The reaction Hf(NO3)4 → Hf(NO3)4* (between the inhibitors) at a full inhibitor layer of acetylacetone (enol) (bound by Hacac → C5H7O2* + ½ H2; 2.5 per nm²) on bare Ru(0001) (1.57 nm² cell) was studied in optB88-vdW//r2SCAN+rVV10 (remark: not checked against measurements; the inhibitors move aside, over an unknown barrier; the top may be a constrained point on the way into the layer), where its ΔE‡ relative to the separated reactants equals -0.38 eV.
The reaction O-[C3H9Si]* + Mo(MeCp)(CO)2(NO) → O-Mo(CO)2(NO)* + [C3H9Si]MeCp (Mo(MeCp)(CO)2(NO) = dicarbonyl(methylcyclopentadienyl)(nitrosyl)molybdenum) at a full inhibitor layer of (dimethylamino)trimethylsilane (bound by SiMe3(NMe2) + H* → SiC3H9* + C2H7N; 2.7 per nm²) on amorphous Al2O3 with 7.2 OH per nm² (1.11 nm² cell) was studied in r2SCAN+rVV10 (remark: not checked against measurements; one patch of a glass that a learned potential made; the slab has a lower form), where its ΔE‡ relative to the separated reactants equals 2.48 eV, its barrier height measured from the adsorbed state equals 3.24 eV, its ΔE, separated reactants → adsorbed products equals 1.45 eV and its ΔE_rxn (separated reactants → separated products) equals 2.39 eV.